compound  system  theory  remark  result
hydroxyl-covered anatase TiO2(001) with a terminal OH density of 4.7 × 10¹⁴ cm⁻²  surface O atom (bonded to Ti, and to In of the adsorbate; accepting an H bond from O; 0.1 Å below the adsorbate-free surface's top heavy atom) beside the adsorbed product of the step O-H* + InMe3 → O-InMe2* + CH4, areal coverage of 0.78 per square nanometer  r²SCAN ΔSCF on r²SCAN+rVV10 geometries  its lab check passed, but had no case like this; the real surface's full reconstruction is left out; the product may have lower forms  core-level O 1s binding energy (from the vacuum level of the adsorbate-free surface, calibrated to one measured line) 535.39 eV; core-level O 1s binding-energy shift (relative to the substrate's own line) -0.27 eV; initial-state part of the O 1s shift (relative to the substrate's own line) -0.55 eV; final-state (screening) part of the O 1s shift (relative to the substrate's own line) 0.28 eV
gaseous InClI  name: chloroiodoindium  ωB97M-V//ωB97X-D3(BJ)  -  change in the cation's energy on relaxing from the neutral's geometry -0.92 eV; change in the anion's energy on relaxing from the neutral's geometry -0.64 eV